First-principles data

| Compound | System | Functional | Remark | Core-level Hf 4f7/2 binding-energy shift (relative to the substrate's own line) [eV] |
|---|---|---|---|---|
| pristine monoclinic HfO$_{2}$($\bar{1}$11) | surface Hf atom (bonded to 5 O, and to F of the adsorbate; 1.0 Å below the adsorbate-free surface's top heavy atom) beside the adsorbed product of the step MoF6 → MoF5* + F*, areal coverage of 0.76 per square nanometer | HSE06 ΔSCF on r²SCAN+rVV10 geometries | its lab check passed, but had no case like this; the product may have lower forms; less sure for a transition metal in a compound | 0.60 |